First-principles data

wurtzite Al0.75Sc0.25N with 6.25% Be on the cation sublattice compensated by V_N on 2.08% of N sites (cell and ions relaxed to zero stress, single Al33Sc12Be3N47 SQS cell) was studied in r2SCAN+rVV10, where its effective number of nearest neighbors of Al equals 3.9, its mean bond length at Al sites equals 1.895 Å, its effective number of nearest neighbors of Sc equals 4.0, its mean bond length at Sc sites equals 2.074 Å, its effective number of nearest neighbors of Be equals 3.0 and its mean bond length at Be sites equals 1.726 Å.

La-substituted wurtzite Al0.83Sc0.17N (4.17% cation-site substitution) (cell and ions relaxed to zero stress, single Al38Sc8La2N48 SQS cell) was studied in r2SCAN+rVV10, where its effective number of nearest neighbors of Al equals 4.0, its mean bond length at Al sites equals 1.906 Å, its effective number of nearest neighbors of La equals 4.0, its mean bond length at La sites equals 2.300 Å, its effective number of nearest neighbors of Sc equals 4.0 and its mean bond length at Sc sites equals 2.072 Å.

Within r2SCAN+rVV10, Mg/Ti co-doped rocksalt AlN with 16.7% Mg and 16.7% Ti on the cation sites (cell and ions relaxed to zero stress, single Al32Mg8Ti8N48 SQS cell) is found to have an effective number of nearest neighbors of Al of 5.9, a mean bond length at Al sites of 2.039 Å, an effective number of nearest neighbors of Ti of 5.8, a mean bond length at Ti sites of 2.052 Å, an effective number of nearest neighbors of Mg of 5.9 and a mean bond length at Mg sites of 2.118 Å.

rutile TiO2 with 1 Al for Ti and 1 Ta for Ti in 8 formula units (lowest arrangement found, (110) film clamped to the lattice of MoO2, space group Cm) was studied in r2SCAN+rVV10 (remark: not checked against measurements; for one orientation of the dopants), where its effective number of neighbours coordinating aluminum equals 5.1, its maximum deviation of aluminum from its ideal crystallographic position equals 0.22 Å, its average distance from Ta to its bonded neighbors equals 1.962 Å, its smallest nearest-neighbor distance around Ta equals 1.881 Å, its effective number of neighbours coordinating tantalum equals 5.8 and its maximum deviation of tantalum from its ideal crystallographic position equals 0.16 Å.

Within r2SCAN+rVV10, cubic zinc-blende AlN with 25% of the cations substituted by Zn and 12.5% by V (cell and ions relaxed to zero stress, single Al30Zn12V6N48 SQS cell) is found to have an effective number of nearest neighbors of Al of 3.9, a mean bond length at Al sites of 1.884 Å, an effective number of nearest neighbors of V of 3.8, a mean bond length at V sites of 1.815 Å, an effective number of nearest neighbors of Zn of 3.8 and a mean bond length at Zn sites of 2.011 Å.

P42/nmc-phase HfO2 whose cation sites are 12.5% Al and whose O sites are 3.12% vacant, the vacancies compensating the dopant (cell and ions relaxed to zero stress, single Hf28Al4O62 SQS cell) was studied in r2SCAN+rVV10 (remark: the tetragonal cell is distorted, and is tetragonal only on average), where its effective number of nearest neighbors of Al equals 4.4, its mean bond length at Al sites equals 1.823 Å, its effective number of nearest neighbors of Hf equals 6.5, its mean bond length at Hf sites equals 2.124 Å, its effective number of nearest neighbors of O equals 3.1 and its mean bond length at O sites equals 2.076 Å.

Within r2SCAN+rVV10, (Al, Ta) co-doped monoclinic HfO2 (P21/c) with 6.25% Al and 6.25% Ta on the cation sites (cell and ions relaxed to zero stress, single Hf28Al2Ta2O64 SQS cell) is found to have an effective number of nearest neighbors of Al of 5.4, a mean bond length at Al sites of 1.948 Å, an effective number of nearest neighbors of Hf of 6.6, a mean bond length at Hf sites of 2.119 Å, an effective number of nearest neighbors of Ta of 6.6 and a mean bond length at Ta sites of 2.038 Å.

Ga-doped layered hexagonal Al0.75Sc0.25N (8.33% of cation sites, layers held flat) (in-plane lattice fixed to that of wurtzite (0001) at -1% biaxial strain, one Al32Sc12Ga4N48 special quasirandom structure) was studied in r2SCAN+rVV10, where its effective number of nearest neighbors of Al equals 3.3, its mean bond length at Al sites equals 1.818 Å, its effective number of nearest neighbors of Ga equals 3.2, its mean bond length at Ga sites equals 1.837 Å, its effective number of nearest neighbors of Sc equals 4.1 and its mean bond length at Sc sites equals 2.018 Å.

(Be, Sn)-codoped w-AlN with Be on 16.7% and Sn on 16.7% of cation sites (cell and ions relaxed to zero stress, single Al32Be8Sn8N48 SQS cell) was studied in r2SCAN+rVV10, where its effective number of nearest neighbors of Al equals 4.0, its mean bond length at Al sites equals 1.892 Å, its effective number of nearest neighbors of Be equals 3.9, its mean bond length at Be sites equals 1.822 Å, its effective number of nearest neighbors of Sn equals 4.0 and its mean bond length at Sn sites equals 2.038 Å.

Within r2SCAN+rVV10, cubic zinc-blende AlN with 16.7% of the cations substituted by Sr and 16.7% by Zr (cell and ions relaxed to zero stress, single Al32Sr8Zr8N48 SQS cell) is found to have an effective number of nearest neighbors of Al of 3.9, a mean bond length at Al sites of 1.916 Å, an effective number of nearest neighbors of Zr of 4.0, a mean bond length at Zr sites of 2.081 Å, an effective number of nearest neighbors of Sr of 4.0 and a mean bond length at Sr sites of 2.423 Å.

Within r2SCAN+rVV10, wz-Al0.75Sc0.25N containing substitutional C and O at anion-site fractions of 4.17% and 4.17%, respectively (cell and ions relaxed to zero stress, single Al36Sc12C2N44O2 SQS cell) is found to have an effective number of nearest neighbors of Al of 4.0, a mean bond length at Al sites of 1.902 Å, an effective number of nearest neighbors of Sc of 4.0, a mean bond length at Sc sites of 2.087 Å, an effective number of nearest neighbors of N of 3.8 and a mean bond length at N sites of 1.925 Å.

B-doped layered hexagonal AlN (16.7% of cation sites, layers held flat) (cell and ions relaxed to zero stress, single Al40B8N48 SQS cell) was studied in r2SCAN+rVV10, where its effective number of nearest neighbors of Al equals 3.8, its mean bond length at Al sites equals 1.887 Å, its effective number of nearest neighbors of B equals 2.8, its mean bond length at B sites equals 1.514 Å, its effective number of nearest neighbors of N equals 3.0 and its mean bond length at N sites equals 1.746 Å.

Within r2SCAN+rVV10, (Mg, Hf)-codoped w-AlN with Mg on 8.33% and Hf on 8.33% of cation sites ((0001)-oriented film at -3% biaxial strain, single Al40Mg4Hf4N48 special quasirandom structure) is found to have an effective number of nearest neighbors of Al of 4.0, a mean bond length at Al sites of 1.869 Å, an effective number of nearest neighbors of Mg of 4.0, a mean bond length at Mg sites of 2.017 Å, an effective number of nearest neighbors of Hf of 4.0 and a mean bond length at Hf sites of 2.013 Å.

wurtzite AlN with Ca on 12.5% of the cation sites and Hf on 12.5% of the cation sites (stress-free, one quasi-random Al36Ca6Hf6N48 cell) was studied in r2SCAN+rVV10, where its effective number of nearest neighbors of Al equals 3.9, its mean bond length at Al sites equals 1.905 Å, its effective number of nearest neighbors of Hf equals 4.0, its mean bond length at Hf sites equals 2.050 Å, its effective number of nearest neighbors of Ca equals 4.0 and its mean bond length at Ca sites equals 2.263 Å.

Within r2SCAN+rVV10, P42/nmc-phase ZrO2 whose cation sites are 6.25% Al and whose O sites are 1.56% vacant, the vacancies compensating the dopant (in-plane cell vectors of the polar phase's (111) plane scaled by +3% biaxial strain, own orientation of lowest energy, one special quasi-random Zr30Al2O63 cell) (remark: the tetragonal cell is distorted, and is tetragonal only on average) is found to have an effective number of nearest neighbors of Al of 4.4, a mean bond length at Al sites of 1.854 Å, an effective number of nearest neighbors of Zr of 6.3, a mean bond length at Zr sites of 2.137 Å, an effective number of nearest neighbors of O of 3.1 and a mean bond length at O sites of 2.113 Å.

Within r2SCAN+rVV10, B-substituted wurtzite AlN (16.7% cation-site substitution) ((0001)-oriented film at -1% biaxial strain, single Al40B8N48 special quasirandom structure) is found to have an effective number of nearest neighbors of Al of 4.0, a mean bond length at Al sites of 1.867 Å, an effective number of nearest neighbors of B of 3.9, a mean bond length at B sites of 1.639 Å, an effective number of nearest neighbors of N of 3.7 and a mean bond length at N sites of 1.804 Å.

rs-Al0.67Sc0.33N with 4.17 cation% Lu (cell and ions relaxed to zero stress, single Al30Sc16Lu2N48 SQS cell) was studied in r2SCAN+rVV10, where its effective number of nearest neighbors of Al equals 5.8, its mean bond length at Al sites equals 2.080 Å, its effective number of nearest neighbors of Sc equals 5.9, its mean bond length at Sc sites equals 2.170 Å, its effective number of nearest neighbors of Lu equals 5.9 and its mean bond length at Lu sites equals 2.206 Å.

Within r2SCAN+rVV10, La-doped layered hexagonal Al0.67Sc0.33N (8.33% of cation sites, layers held flat) (in-plane lattice fixed to that of wurtzite (0001) at +3% biaxial strain, one Al28Sc16La4N48 special quasirandom structure) is found to have an effective number of nearest neighbors of Al of 3.9, a mean bond length at Al sites of 1.932 Å, an effective number of nearest neighbors of Sc of 4.4, a mean bond length at Sc sites of 2.098 Å, an effective number of nearest neighbors of La of 4.7 and a mean bond length at La sites of 2.323 Å.

Within r2SCAN+rVV10, Lu-substituted wurtzite AlN (33.3% cation-site substitution) ((0001)-oriented film at 0% biaxial strain, single Al32Lu16N48 special quasirandom structure) is found to have an effective number of nearest neighbors of Al of 3.9, a mean bond length at Al sites of 1.917 Å, an effective number of nearest neighbors of Lu of 4.0, a mean bond length at Lu sites of 2.165 Å, an effective number of nearest neighbors of N of 3.6 and a mean bond length at N sites of 1.962 Å.

(Mg, Ta)-codoped w-AlN with Mg on 16.7% and Ta on 8.33% of cation sites ((0001)-oriented film at -3% biaxial strain, single Al36Mg8Ta4N48 special quasirandom structure) was studied in r2SCAN+rVV10, where its effective number of nearest neighbors of Al equals 3.9, its mean bond length at Al sites equals 1.869 Å, its effective number of nearest neighbors of Mg equals 3.9, its mean bond length at Mg sites equals 2.012 Å, its effective number of nearest neighbors of Ta equals 4.0 and its mean bond length at Ta sites equals 1.927 Å.

rs-AlN with 20.8 cation% Sc (cell and ions relaxed to zero stress, single Al38Sc10N48 SQS cell) was studied in r2SCAN+rVV10, where its effective number of nearest neighbors of Al equals 5.9, its mean bond length at Al sites equals 2.049 Å, its effective number of nearest neighbors of Sc equals 5.9, its mean bond length at Sc sites equals 2.147 Å, its effective number of nearest neighbors of N equals 5.9 and its mean bond length at N sites equals 2.066 Å.

graphitic-like hexagonal AlN (planarity enforced) with all-In cation columns along c making up 16.7% of the cation sites (unstrained Al40In8N48 supercell) was studied in r2SCAN+rVV10, where its effective number of nearest neighbors of Al equals 4.3, its mean bond length at Al sites equals 1.948 Å, its effective number of nearest neighbors of In equals 5.0, its mean bond length at In sites equals 2.148 Å, its effective number of nearest neighbors of N equals 4.3 and its mean bond length at N sites equals 1.973 Å.

vacancy-compensated Pbcn-HfO2 containing 12.5 at.% Al and 6.25 at.% Ge on a cation basis with 3.12% of its O sites empty (cell and ions relaxed to zero stress, single Hf26Al4Ge2O62 SQS cell) was studied in r2SCAN+rVV10, where its effective number of nearest neighbors of Al equals 5.0, its mean bond length at Al sites equals 1.889 Å, its effective number of nearest neighbors of Hf equals 5.7, its mean bond length at Hf sites equals 2.073 Å, its effective number of nearest neighbors of Ge equals 4.8 and its mean bond length at Ge sites equals 1.844 Å.

HfO2 with the monoclinic P21/c structure, Al acceptors on 6.25% of the cation sublattice, O-site vacancies (1.56%) providing charge compensation (in-plane cell vectors of the polar phase's (001) plane scaled by -3% biaxial strain, own orientation of lowest energy, one special quasi-random Hf30Al2O63 cell) was studied in r2SCAN+rVV10, where its effective number of nearest neighbors of Al equals 5.3, its mean bond length at Al sites equals 1.912 Å, its effective number of nearest neighbors of Hf equals 6.5, its mean bond length at Hf sites equals 2.094 Å, its effective number of nearest neighbors of O equals 3.3 and its mean bond length at O sites equals 2.082 Å.

wurtzite AlN with 25% Y on the cation sublattice, the Y atoms occupying only every other basal plane (unstrained Al36Y12N48 supercell) was studied in r2SCAN+rVV10, where its effective number of nearest neighbors of Al equals 3.9, its mean bond length at Al sites equals 1.925 Å, its effective number of nearest neighbors of Y equals 3.9, its mean bond length at Y sites equals 2.176 Å, its effective number of nearest neighbors of N equals 3.6 and its mean bond length at N sites equals 1.955 Å.

Within r2SCAN+rVV10, B-substituted wurtzite AlN (8.33% cation-site substitution) ((0001)-oriented film at -2% biaxial strain, single Al44B4N48 special quasirandom structure) is found to have an effective number of nearest neighbors of Al of 4.0, a mean bond length at Al sites of 1.864 Å, an effective number of nearest neighbors of B of 3.9, a mean bond length at B sites of 1.641 Å, an effective number of nearest neighbors of N of 3.8 and a mean bond length at N sites of 1.831 Å.

La-substituted wurtzite AlN (33.3% cation-site substitution) ((0001)-oriented film at -1% biaxial strain, single Al32La16N48 special quasirandom structure) was studied in r2SCAN+rVV10, where its effective number of nearest neighbors of Al equals 3.9, its mean bond length at Al sites equals 1.924 Å, its effective number of nearest neighbors of La equals 4.0, its mean bond length at La sites equals 2.367 Å, its effective number of nearest neighbors of N equals 3.0 and its mean bond length at N sites equals 1.948 Å.

wurtzite Al0.75Sc0.25N with Zr on 6.25% of the cation sites and compensating vacancies on 2.08% of the cation sites ((0001) film at -1% biaxial strain, one quasi-random Al32Sc12Zr3N48 cell) was studied in r2SCAN+rVV10, where its effective number of nearest neighbors of Al equals 4.0, its mean bond length at Al sites equals 1.895 Å, its effective number of nearest neighbors of Sc equals 4.0, its mean bond length at Sc sites equals 2.074 Å, its effective number of nearest neighbors of Zr equals 4.4 and its mean bond length at Zr sites equals 2.097 Å.

polar orthorhombic (Pca2_1) ZrO2, Al on 3.12% of cation sites, Gd on 3.12% of cation sites, compensating O vacancies on 1.56% of O sites (cell and ions relaxed to zero stress, single Zr30AlGdO63 SQS cell) was studied in r2SCAN+rVV10, where its effective number of nearest neighbors of Al equals 4.9, its mean bond length at Al sites equals 1.882 Å, its effective number of nearest neighbors of Zr equals 6.6, its mean bond length at Zr sites equals 2.140 Å, its effective number of nearest neighbors of Gd equals 6.9 and its mean bond length at Gd sites equals 2.293 Å.

polar orthorhombic (Pca21) HfO2 with Al on 6.25% of the cation sites and Nb on 6.25% of the cation sites ((001)-oriented film at -2% biaxial strain, single Hf28Al2Nb2O64 special quasirandom structure) was studied in r2SCAN+rVV10, where its effective number of nearest neighbors of Al equals 5.2, its mean bond length at Al sites equals 1.917 Å, its effective number of nearest neighbors of Hf equals 6.7, its mean bond length at Hf sites equals 2.112 Å, its effective number of nearest neighbors of Nb equals 6.5 and its mean bond length at Nb sites equals 2.028 Å.

(Zn, Si)-codoped w-AlN with Zn on 16.7% and Si on 16.7% of cation sites ((0001)-oriented film at 0% biaxial strain, single Al32Zn8Si8N48 special quasirandom structure) was studied in r2SCAN+rVV10, where its effective number of nearest neighbors of Al equals 3.9, its mean bond length at Al sites equals 1.881 Å, its effective number of nearest neighbors of Zn equals 3.9, its mean bond length at Zn sites equals 2.007 Å, its effective number of nearest neighbors of Si equals 3.9 and its mean bond length at Si sites equals 1.767 Å.

wz-AlN containing compensating V_cation (2.08% of cation sites) and V_N (2.08% of N sites) (unstrained Al47N47 supercell) was studied in r2SCAN+rVV10, where its effective number of nearest neighbors of Al equals 3.9, its mean bond length at Al sites equals 1.885 Å, its effective number of nearest neighbors of N equals 3.9 and its mean bond length at N sites equals 1.885 Å.